With MACE-MPA-0+D3(BJ) (machine-learned potential), we obtain for Zn2STe (R3m, rhombohedral) (+2.25% (0001) biaxial strain, out-of-plane dimension fixed) an energy relative to the unstrained cell of 9.314 meV/atom and a mean in-plane stress, positive in tension of 2.659 GPa.

With PET-MAD-S 1.6 (machine-learned potential), we obtain for spinel magnesium orthogermanate (biaxial ε∥ = +1.5%, (001) plane) an energy relative to the unstrained cell of 4.216 meV/atom and a mean in-plane stress, positive in tension of 4.361 GPa.

Calculations on InGaN2 (P3m1) (+2.4% biaxial strain in the (0001) plane) with GFN1-xTB (tight binding) yield an energy relative to the unstrained cell of 8.258 meV/atom and a mean in-plane stress, positive in tension of 3.572 GPa.

With MACE-MPA-0 (machine-learned potential), we obtain for diamond-cubic Ge (Fd-3m) (+1.5% biaxial strain in the (001) plane) an energy relative to the unstrained cell of 3.720 meV/atom and a mean in-plane stress, positive in tension of 1.663 GPa.